DFT results

Zn4SeS3 (P-43m), tin substituting for sulfur, chemically ordered alloy / DFT-HSE06 (remark: a further charge may be stable; a charge may not be stable) / lower end of the stable charge-state range: -2 e